Simulation summary

At the DFT (r2SCAN) level, BeTh2Si (R3m) shows a theoretical density of 8.64 g cm⁻³, an energy above the lowest-energy combination of other phases of 135 meV atom⁻¹, a cohesive energy E_c of 5.47 eV per atom and a total DOS at the Fermi energy of 0.54 per eV per atom. According to r2SCAN+rVV10, Al2FeZnTe6 (P1) has a theoretical density of 5.49 g cm⁻³, an energy above the lowest-energy combination of other phases of 57 meV atom⁻¹, a cohesive energy E_c of 3.27 eV per atom and a total DOS at the Fermi energy of 0.03 per eV per atom. At the DFT (r2SCAN) level, Sn16Cu17 (P-6m2) shows a theoretical density of 8.18 g cm⁻³, a cohesive energy E_c of 3.57 eV per atom and a total DOS at the Fermi energy of 0.297 per eV per atom. At the DFT (r2SCAN) level, V4NaO8 (I-4) shows a theoretical density of 4.12 g cm⁻³, an energy above the lowest-energy combination of other phases of 34 meV atom⁻¹, a cohesive energy E_c of 5.86 eV per atom and a total DOS at the Fermi energy of 0.24 per eV per atom. According to DFT (r2SCAN), CoNbC (P4/mmm) has a theoretical density of 7.60 g cm⁻³, a cohesive energy E_c of 6.47 eV per atom and a total DOS at the Fermi energy of 0.528 per eV per atom. According to DFT (r2SCAN), Ru2NaK3O8 (C2/c) has a theoretical density of 3.39 g cm⁻³, an energy above the lowest-energy combination of other phases of 21 meV atom⁻¹ and a cohesive energy E_c of 4.25 eV per atom. Measurements on BP (F-43m) find a density of 2.9 g/cm³ and a cohesive energy of 5.04 eV per atom (heats of formation). According to DFT (r2SCAN), wurtzite BP (P63mc) has a theoretical density of 2.97 g cm⁻³, an energy above the lowest-energy combination of other phases of 14 meV atom⁻¹ and a cohesive energy E_c of 5.26 eV per atom. At the r2SCAN+rVV10 level, ZnCdRu2Sc4 (P4/mmm) shows a theoretical density of 6.47 g cm⁻³, an energy above the lowest-energy combination of other phases of 26 meV atom⁻¹, a cohesive energy E_c of 4.68 eV per atom and a total DOS at the Fermi energy of 0.56 per eV per atom.